Calculated properties

transition-state theory on r2SCAN+rVV10 gives the reaction Zn-O + CH3OH → Zn-OCH3 + H-O of one molecule with one Zn-O bond in Zn2SiO4 glass (a single bond of length 1.94 Å selected for low TS energy, target Zn bound to 4 O, departing O bound to 1 Si plus 2 Zn at 91° and 164° from the bond) (remark: not checked against measurements; a learned potential made the glass; other bonds change too; the search is unsure in glasses with a metal; rough, as the saddle's unstable mode wasn't resolved; the attacked bond doesn't fully break; counted from a lower form of the glass; no tunnelling or back reaction) a log10 of the reaction rate per bond in s⁻¹ at 400 °C, in equilibrium with the gas at 1 bar of 7.5 and a log10 of the reaction rate per bond in s⁻¹ at 900 °C, in equilibrium with the gas at 1 bar of 5.6.
optB88-vdW on rev-vdW-DF2 geometries predicts that an ordered monolayer of the phosphonic acid C2H7O3P (R-PO(OH)2 → RPO3H* + ½ H2, R = ethyl) on bare Ta(110) surface (3.72 molecules/nm², 2 per cell) (remark: this kind of calculation missed its lab check; such changes were mostly too negative; noisy by about 0.05 eV) has a ΔWF upon coating of -2.85 eV.
transition-state theory on RPBE with PBEsol's prefactor predicts that a single Cu adatom at a type-A step edge (square microfacet) of Ti(0001) (remark: the same calculation in r2SCAN+rVV10 missed its lab check on barriers) has an interlayer mass-transport rate per path, hopping mechanism, downward, at 25 °C of 250 s⁻¹, an interlayer mass-transport rate per path, hopping mechanism, downward, at 100 °C of 25000 s⁻¹, an interlayer mass-transport rate per path, hopping mechanism, downward, at 250 °C of 4.5e+06 s⁻¹ and an interlayer mass-transport rate per path, hopping mechanism, downward, at 400 °C of 8.1e+07 s⁻¹.
r2SCAN predicts that a Ga atom (bonded to 5 O; 4.00 Å from the defect) at an O vacancy (charge +2; the missing O was bonded to 2 In and 1 Ga; nearest metals In at 2.2 Å, In at 2.2 Å, Ga at 2.9 Å, In at 3.1 Å and Ga at 3.2 Å) in amorphous In-Ga-O with In:Ga = 2:1 (remark: such values missed their lab check; a learned potential made the glass) has a ⁷¹Ga quadrupolar coupling constant C_Q of -20.6 MHz and a quadrupolar asymmetry parameter ηQ of 0.23.
LDA gives a bilayer of ZrSSe (Se-Zr-S from the bottom) on GaSe in AbbA CbA stacking (sites lettered from the bottom, anions in capitals, strained to a common lattice) (remark: not checked against measurements) a calculated VBM–CBM gap of 0.43 eV.
PBEsol ΔSCF on r2SCAN+rVV10 geometries gives a C atom (bonded to 3 H and N; one of 2 alike) of intact adsorbed SiMe3(NMe2) on bare m-HfO2(001) surface (coverage 0.95 × 10¹⁴ cm⁻²) (remark: its lab check passed, but had no case like this; the surface is metastable, as it has a lower form; a bond of the surface opens) a binding energy Eb of the carbon 1s level with respect to the vacuum level of the surface without adsorbates (calibrated to one measured line) of 291.34 eV.
HISS gives a Si dangling bond with N_3 back-bonding and an added F, near the Si3N4/Al0.25Ga0.75N interface on the polar faces (Al0.25Ga0.75N(000-1)/a-Si3N4, N face, interface 2, distance 1.0 Å into a-Si3N4) (remark: one site in one model; the site was built around H, so may be tight; a lower structure may be missing; not checked against measurements) a final-minus-initial energy of the passivation reaction, exchanging atoms with molecular F2, at EF = Ev + Eg/2 of Al0.25Ga0.75N of -4.85 eV and a passivation reaction energy (negative if exothermic) from HF, releasing 1/2 H2, Fermi level at mid-gap of Al0.25Ga0.75N of -1.81 eV.
PBEsol predicts that the band of the O-H stretch of weakly hydrogen-bonded OH bonded to Si (the 2nd highest in wavenumber of 3 such; 2 modes per cell) at the reacting site after the step O-H* + HfCp2Cl2 → O-Hf(C5H5)2Cl* + HCl on α-cristobalite SiO2(101) surface with 4.9 single silanol groups per nm² (A_cell = 1.6 nm²) (remark: such values missed their lab check in r2SCAN+rVV10; the product may have lower forms) has a mean harmonic wavenumber weighted by IR intensity of 3572 cm⁻¹.
RPBE on rescaled rev-vdW-DF2 geometries gives Zr in place of one Si atom in the top plane of the Co/Si-terminated CoSi(100) surface (remark: the same calculation in rev-vdW-DF2 missed its lab check on pure metals; the clean slab may be magnetic) a formation energy of substitutional Zr on the Si site (referenced to the elemental solids) of 0.08 eV.
HSE06 gives the vacancy–Mo complex (Vac_In–Mo_In) in c-In2O3 (In sites with 6 O ligands, mean bond length 2.18 Å, and 6 O ligands, mean bond length 2.19 Å, net spin moment 1 μB when the charge is +1 and 0 μB when it is 0) (remark: one charge is never the lowest (negative U); the carrier changes its orbital on the way; the host also self-traps holes; from an extrapolated curve; such barriers missed their lab check, and real ones can be far lower) a hole capture barrier Eb (classical, CCD, initial charge state q = 0) of 0.00 eV.
HSE06 on r2SCAN geometries predicts that interstitial Ti in amorphous HfO2 (q = +1 e, Fermi level in mid-gap, arithmetic mean over the global-minimum sites of the cells) (remark: not checked against measurements; a learned potential made the glass; an electronic state is unsure; the glass settled further in some cells; charge or spin leaves the guest in some cells; this method may prefer other sites) has a solution energy (atomic Ti reference) of -5.30 eV.
r2SCAN+rVV10 predicts that the Ru(0001)/double-layer graphene coincidence interface containing Cl (0.82 nm² per solute atom, 13:16 coincidence of surface unit cells, 13.9° in-plane rotation, strain in graphene of -1% and -1%) (remark: not checked against measurements; an idealized interface, with no sites tried inside the graphene) has a free-surface segregation energy from a substitutional site in bulk Ru (negative if bound) (solute on the graphene fracture surface) of -3.28 eV.
r2SCAN+rVV10 predicts that a W atom (in Cl3W; bonded to 3 Cl, and to 4 Cu of the surface) of the adsorbed product of the step WCl4* → WCl3* + Cl* (earlier: WCl5 dissociates at its bond to Cl) on clean Cu(111) surface (coverage 1.14 × 10¹⁴ cm⁻²) (remark: the product may have lower forms) has a shortest W–Cl bond length of 2.26 Å, a W-Cl bond length (max) of 2.27 Å, a smallest r(W–Cu) to a substrate atom of 2.44 Å, a largest W(adsorbate)–Cu(surface) bond distance of 3.00 Å and a height z (z = 0 at the top heavy atom of the adsorbate-free surface) of 2.2 Å.
r2SCAN+rVV10 on rescaled PBEsol geometries predicts that Co(2-1-10) surface (space group P63/mmc, No. 194) (unreconstructed stepped surface, (10-10) terraces with closely spaced top two planes, edge termination second lowest in PBEsol energy, with 5-fold coordinated Co as its least coordinated atom) (remark: not checked against measurements; a single point with large forces left, so relaxing it would change the energy) has a surface energy γ of 3.30 J m⁻². Experiment gives Co (Fm-3m) a mean surface energy of 1.95 J/m² (solid at melting point).
r2SCAN+rVV10 predicts that a C atom (in C11H18OTi; bonded to 3 H and O) of the adsorbed product of the step O-H* + O-Ti(C5Me5)(OMe)2* → (O)2Ti(C5Me5)(OMe)* + MeOH (earlier: Ti(C5Me5)(OMe)3 binds at O-H and loses OMe as MeOH) on hydroxylated anatase TiO2(001) slab with 4.7 terminally bound OH per nm² of surface (coverage 0.78 × 10¹⁴ cm⁻²) (remark: the real surface's full reconstruction is left out; the product may have lower forms) has a C–H bond length of 1.09 Å, a C–O bond length of 1.39 Å and a height z (z = 0 at the top heavy atom of the adsorbate-free surface) of 1.5 Å.
BEEF-vdW on rev-vdW-DF2 geometries predicts that an ordered monolayer of the carboxylic acid C11H5F17O2 (R-COOH → RCOO* + ½ H2, R = 1H,1H,2H,2H-perfluorodecyl) on bare Ag(111) (3.47 molecules per nm², 1 per cell) (remark: not checked against measurements) has a ΔE_rxn per molecule (vs uncoated surface + gas, negative if favourable) of -1.00 eV and a work function of the bare surface of 4.63 eV.
r2SCAN+rVV10 gives a near-interface hydrogen interstitial in a-Al2O3/ML-MoS2 (at a depth of 0.4 Å inside the single-layer MoS2 measured from interface 2, with 1 O bond(s) in the +1 charge state and 1 Al bond(s) in the -1 charge state) (remark: one site in one model; a metastable level in HSE06; not converged with the cell's size; its depth differs with its charge; the same calculation in HSE06 missed its lab check) a Fermi level at the 0/-1 charge-state crossover, relative to the monolayer MoS2 VBM of 0.07 eV.
PBE0-D3(BJ)/SMD//B3LYP-D4 gives the HF-assisted H2O2 oxidation of the Si-Si bond of the Si model cluster Si(SiH3)3-SiH3 in aqueous solution (explicit solvation +3 H2O, 1 M etchant, components pre-bound, alternative to the lowest path located, one-step oxidation) (remark: this method missed its lab check) a Gibbs free energy of activation ΔG‡ at 25 °C for the greatest climb from the reactants or any previously reached minimum of 107.3 kJ/mol.
HSE06 gives a Br-for-O substitution (Br_O) in cubic Dy2O3 (remark: a lower state may be missing; this method missed its lab check on levels) a ZPL energy for hole capture by the 0 charge state of 4.74 eV, a Franck–Condon shift for hole capture at charge 0 of 1.05 eV, an average phonon energy ⟨ħω⟩ for hole trapping at a defect of charge 0 of 49 meV, a lower bound on the HR factor for hole capture at charge 0 of 21.6, a classical activation energy for non-radiative capture of a hole by the defect with charge 0 of 3.21 eV and an emission peak energy for radiative hole capture in charge state 0 of 3.68 eV.
rev-vdW-DF2 predicts that the surface reaction cyclo[CH(SiI3)CHCHCHCH]* -> cyclo[CH(SiI2)CHCHCHCH]* + I* on mixed Ni–Si-terminated NiSi(010) (cell setting with b < a < c) (remark: this method missed its lab check) has a transition-state energy relative to the adsorbed reactant of 0.36 eV and an Ea,app (from the gas-phase reactant) of -2.19 eV.
rev-vdW-DF2 gives the band of the antisymmetric Si-C stretch of CH3 bonded to Si (mixed with the rock of CH3 bonded to Si; 2 modes per cell) at the reacting site after the step SiHMe3 → SiMe3* + H* on clean Ir(111) surface (A_cell = 1.0 nm²) (remark: the product may have lower forms) a bond length averaged over the stretching bonds of 1.891 Å.
binary-encounter-Bethe (BEB) theory on G0W0 levels//ωB97X-D3(BJ) predicts that gaseous TaCl4(NHtBu) (name: (tert-butylamido)tetrachlorotantalum) (remark: not checked against measurements) has a total electron-impact ionization cross section at 12 eV of 0.620 Å², a total electron-impact ionization cross section at 15 eV of 4.25 Å², a total electron-impact ionization cross section at 20 eV of 11.9 Å², a total electron-impact ionization cross section at 30 eV of 22.3 Å², a total electron-impact ionization cross section at 50 eV of 30.5 Å² and a total electron-impact ionization cross section at 70 eV of 32.0 Å².
r2SCAN+rVV10 gives the reaction Si-C + HCl → Si-Cl + H-C of one molecule with one Si-C bond in hydrogenated amorphous silicon carbon nitride (SiCN:H) with 21 at.% H (model composition Si46N32C26H28) (at one 1.94 Å Si–C bond selected for a low transition-state energy, attacked Si coordinated by 2 N and 2 C, leaving C by 4 Si at 85°, 91° and 134° to that bond) (remark: the glass is a bond-switching model; this glass's gap and easiest reactions may be those of defects; the highest of 2 saddles; a higher saddle may lie on the way) a ZPE correction to the barrier measured from the separated reactants (free gas and empty glass) of -0.01 eV.
rev-vdW-DF2 gives the band of the bend of OH bonded to Ga and W (the 3rd highest in wavenumber of 3 such; one mode per cell) at the reacting site after the step O-WF5* + H2O → O-WF4(OH)* + HF (earlier: WF6 binds at O-H and loses F as HF) on a-InGaZnO4 with 6.9 surface OH sites per nm² (A_cell = 1.2 nm²) (remark: such values missed their lab check in r2SCAN+rVV10; one small patch, and a learned potential made the glass; the product may have lower forms) a harm. freq. of 488 cm⁻¹.